Crystal, Space group, System, Method, Result
Tl2PdCl3Br, Amm2, +1.6% uniaxial strain along [001], DFT-r2SCAN, computed smallest direct gap 1.620 eV
Pb2AlTaO6, "Fm-3m, no. 225", at 4.5 GPa, DFT (LDA), computed smallest direct gap 2.637 eV
CdZn4O5, "R3m, no. 160", -, DFT-HSE06, computed smallest direct gap 1.700 eV
Ba4N2HCl, R-3m, -, DFT-HSE06, computed smallest direct gap 2.048 eV; hole mass (harmonic mean over directions) 1.535 m_e; shear modulus (Hill average) 19.95 GPa; Young's modulus (Hill average) 51.06 GPa; elastic constant C11 69.41 GPa; elastic constant C12 28.39 GPa
IrN2, P21/c, +2.4% uniaxial strain along [010], DFT-HSE06, "computed smallest direct gap 1.889 eV; energy relative to the unstrained cell 13.51 meV/atom; uniaxial stress, positive in tension 19.56 GPa"
Li2MgTiSe4, "I-4, no. 82", -, DFT-HSE06, computed smallest direct gap 3.200 eV
MgLaCuP2, "P3m1, no. 156", -, r²SCANh+SOC, computed smallest direct gap 1.942 eV
Be2Br3I, "Cm, no. 8", -, CAM-B3LYP, computed smallest direct gap 8.942 eV
YScAl2N4, R3m, "-2.4% biaxial strain in the (10-10) plane, other dimensions held", DFT-r2SCAN, computed smallest direct gap 1.506 eV
InSiS3, "P-31m, no. 162", +0.5% isotropic strain within the (0001) plane, vdW-DF3-opt2, computed smallest direct gap 1.783 eV
HgMoO4, "C2/c, no. 15", -, DFT-HSE06, computed smallest direct gap 3.803 eV
Cd6S3Se2Te, "P3m1, no. 156", -, HISS, computed smallest direct gap 1.104 eV; hole mass (harmonic mean over directions) 0.355 m_e